When Re (P63/mmc) is measured, a = 2.76, c = 4.46 Å (hcp, 298 K). According to rVV10, hcp Re (P63/mmc) has a lattice parameter along the a axis of 2.799 angstrom and a c lattice constant of 4.526 angstrom.